Calculated properties

We ran r2SCAN on Sc₃HfCu₈ (No. 123) and found that its formation energy from the elements is -0.23 eV per atom.

When an ordered NiSe₀.₅S₀.₅(01-12) slab (No. 160) is calculated with r2SCAN, the surface energy γ is 0.60 J/m².

We ran r2SCAN on PdAu₂Se (No. 63) and found that its formation energy from the elements is 0.00 eV per atom.

When YAu₂Ga (No. 63) is calculated with revTPSS, the formation energy from the elements is -0.73 eV per atom.

We ran r²SCAN+rVV10 on AlGeAsO₆ (No. 149) and found that its V/N is 9.0 Å³/atom.

We ran r2SCAN on Zr₄Mn₃Fe₃Ni₂ (No. 194) and found that its shear modulus is 71 GPa and its Young's modulus is 177 GPa.

When ZnHfSiO₄F₂ (No. 33) is calculated with r2SCAN, the formation energy from the elements is -3.11 eV per atom.

When a CaHf₂ZrN₄(10-10) slab (No. 194) is calculated with r2SCAN, the electron work function is 2.57 eV.

When NiIr₂Ge₆ (No. 127) is calculated with r2SCAN, the mass per unit volume is 10.09 g/cm^3, the formation energy with respect to competing phases is 59 meV per atom, the cohesive energy is 4.85 eV per atom and the DOS at the Fermi level is 0.23 per eV per atom.

We ran r2SCAN on Co₅Ge (No. 164) and found that its bulk modulus B0 is 186 GPa.

When Al3VO6 (P-1) is calculated with r²SCAN+U, the energy advantage of parallel spin alignment over the best alternative arrangement is -18 meV per magnetic atom.

We ran r2SCAN on MgB₇ (No. 74) and found that its elongation of the Wulff shape is 1.11, its degree of flatness of the equilibrium particle shape is 1.24, its area-averaged γ of the equilibrium crystal shape (ECS) is 2.54 J/m² and its formation energy of a 5 nm nanoparticle is 0.004 eV per atom.

When V₂Tc (No. 65) is calculated with r2SCAN, the formation energy from the elements is -0.36 eV per atom.

We ran r²SCAN+rVV10 on the (102) surface of Li2ZnSe2 (P42/nmc) and found that its surface energy γ is 0.33 J/m².

We ran r2SCAN on a Zr₂Ge(332) slab (No. 140) and found that its surface energy γ is 1.99 J/m².

We ran r2SCAN on dhcp Al (P63/mmc) and found that its formation energy from the elements is 0.02 eV per atom.

We ran an optimally tuned hybrid (PBE-based, with a spin-orbit correction) on AgHg₂BS₄ (No. 121) and found that its calculated direct–fundamental bandgap difference (optimally tuned hybrid functional) is 0.39 eV.

When Ba₂Ca₂LaFe₅O₁₃ (No. 46) is calculated with r²SCAN+U, the shear modulus is 67 GPa and the Young's modulus is 172 GPa.

When a Mg₅Ag₉(111) slab (No. 123) is calculated with r2SCAN, the surface energy γ is 0.96 J/m².

When Cs₁₅Na₅CoMo₉O₄₀ (No. 1) is calculated with r²SCAN+U, the V/N is 20.4 Å³/atom.

We ran r2SCAN on Si₃₅C₃₇ (No. 115) and found that its V/N is 10.2 Å³/atom.

We ran r2SCAN on Ag₅CuV₂O₈ (No. 1) and found that its formation energy from the elements is -1.29 eV per atom.

When La₂TiTe₄Se (No. 62) is calculated with HSE06, the calculated electronic band gap is 0.99 eV.

We ran r²SCAN+rVV10 on Zr5ZnSb2 (Cmcm) and found that its bulk modulus B0 is 115 GPa.